{"compound": "triclinic Ta₂Li₈O₉", "space_group": "P1̄", "system": "point defect Dy_Li, site 2i at 0.29 0.63 0.05", "method": "r²SCAN with HSE06 band edges", "remark": "further charges may be stable", "unpaired electrons outside 4f shells (charge +2)": 0.00, "unpaired electrons outside 4f shells (charge +1)": 1, "unpaired electrons outside 4f shells (charge 0)": 2}
{"compound": "C40 CrSi₂", "space_group": "P6₂22", "system": "(101̄0) face, terminated by a half-occupied layer of Cr, with 2 Si beneath", "method": "r²SCAN", "tensile surface stress averaged over directions [N/m]": 3.3}
{"compound": "orthorhombic Al₃Pd₅", "space_group": "Pbam", "method": "r²SCAN", "calculated band gap [eV]": 0.00}
{"compound": "B2 InPd", "system": "single manganese impurity atom", "method": "r²SCAN", "remark": "it replaces In", "heat of solution at saturation [eV]": -0.02, "change of volume [Å³ per solute atom]": -4.4, "solute moment [μB]": 4.3}
{"compound": "theta-Al₂O₃", "system": "Hᵢ-V_Al", "method": "r²SCAN", "transition level above valence band (0/-1) [eV]": 0.35, "transition level above valence band (-1/-2) [eV]": 1.20}
{"compound": "rhombohedral ScY₃O₆", "space_group": "R3̄", "system": "point defect Zr_Y", "method": "DD-RSH-CAM", "transition level above valence band (+1/0) [eV]": 6.60, "transition level below conduction band (+1/0) [eV]": 0.94, "transition level above valence band (0/-1) [eV]": 6.70, "transition level below conduction band (0/-1) [eV]": 0.84, "transition level above valence band (-1/-2) [eV]": 6.96, "transition level below conduction band (-1/-2) [eV]": 0.59}
{"compound": "trigonal Ca₂SrSe₃", "space_group": "P3̄m1", "system": "point defect V_Se, site 1b at 0 0 0.5", "method": "r²SCAN+rVV10 with HSE06 band edges", "remark": "further charges may be stable", "transition level above valence band (+2/+1) [eV]": 1.37, "transition level below conduction band (+2/+1) [eV]": 1.60, "transition level above valence band (+1/0) [eV]": 2.40, "transition level below conduction band (+1/0) [eV]": 0.56}
{"compound": "monoclinic Sc₂Te₃", "space_group": "C2/m", "system": "(131) face, Sc₂Te₃-terminated, with Sc₂Te₃ beneath, from the bulk band edges", "method": "r²SCAN+rVV10", "ionization energy [eV]": 4.86}
{"compound": "tetragonal Rh₄Sc₅Si₁₀", "space_group": "P4/mbm", "system": "(100) face, terminated by a half-occupied layer of ScSi₂, with Rh, Si, Sc, Si, Si, Sc, Si, Rh, Rh, Si, Sc, Si, Si, Sc, Si, Rh, ScSi₂ and Rh beneath", "method": "r²SCAN", "work function [eV]": 4.18}
{"compound": "chalcopyrite BeSiAs2", "space_group": "I-42d", "method": "r²SCAN", "nearest neighbours (Be–As) [Å]": 2.26, "nearest neighbours (Si–As) [Å]": 2.36}
{"compound": "bulk 2H-MoS₂", "system": "La diffusing interstitially, +3 charge state", "method": "r²SCAN", "remark": "r2SCAN's barrier changed by -0.38 eV from the smaller supercell to the larger, so it may not be converged in the cell's size", "migration barrier (within the (0 0 1) plane) [eV]": 1.73}
{"compound": "orthorhombic CdHoCsTe₃", "space_group": "Cmcm", "system": "point defect Pr_Cd", "method": "HSE", "remark": "4f levels left out", "transition level above valence band (+1/0) [eV]": 1.66, "transition level below conduction band (+1/0) [eV]": 0.53, "transition level above valence band (0/-1) [eV]": 2.09, "transition level below conduction band (0/-1) [eV]": 0.10}
{"compound": "tetragonal Mo₃Y₂O₁₂", "space_group": "P4̄2₁m", "system": "point defect Co_Mo, site 4e at 0.21 0.71 0.64, in the growth that favours it most", "method": "r²SCAN with HSE06 band edges", "formation energy with Fermi level at valence band top (charge +1) [eV]": 3.31, "formation energy with Fermi level at valence band top (charge 0) [eV]": 4.74, "formation energy with Fermi level at valence band top (charge -1) [eV]": 6.90, "formation energy with Fermi level at valence band top (charge -2) [eV]": 10.04, "formation energy with Fermi level at valence band top (charge -3) [eV]": 14.86}
{"compound": "monoclinic CoLaC₂", "space_group": "Cc", "system": "(001) face, terminated by a half-occupied layer of La, with Co beneath", "method": "r²SCAN", "work function [eV]": 1.99}
{"compound": "Ba3Al2P4", "space_group": "Pnma", "system": "(011) surface, ending in Ba over AlP", "method": "r²SCAN+rVV10", "tensile surface stress averaged over directions [N/m]": 0.9}
{"compound": "Ba6SrZr(BO3)6", "space_group": "R-3", "system": "Nb on Zr's site", "method": "r²SCAN with HSE06 band edges", "remark": "further charges may be stable", "transition level above valence band (0/-1) [eV]": 4.17, "transition level below conduction band (0/-1) [eV]": 1.71}